Ir(111) slab with a p(2×2) array of O adatoms in threefold fcc positions (¼ monolayer), surface Ir atom (bonded to 9 Ir, and to O of the adsorbate; 1.2 Å below the adsorbate-free surface's top heavy atom) beside intact adsorbed HCOOH, coverage 0.98 per nm²
functional: r²SCAN ΔSCF on r²SCAN+rVV10 geometries
Fermi-referenced Ir 4f7/2 XPS binding energy calibrated to a single measured peak: 60.51 eV
Ir 4f7/2 relative binding energy (substrate line set to zero): -0.30 eV
initial-state Ir 4f7/2 chemical shift referenced to the substrate signal: -0.34 eV
relaxation contribution to the Ir 4f7/2 chemical shift with respect to the substrate peak: 0.04 eV